First-principles data

hybrid DFT (HSE06) gives NaPa3O8 [Pm-3m] a net magnetization of 0.00 μ_B/atom.
DFT (r2SCAN) gives Cu4Ge3O8 [R-3m] a net magnetization of 0.00 μ_B/atom.
DFT (r2SCAN) gives AgCd2AlS4 [I-42m] a net magnetization of 0.00 μ_B/atom.
r2SCAN+rVV10 predicts that ordered Rb0.5K0.5Te [P-62m] has a net magnetization of 0.00 μ_B/atom.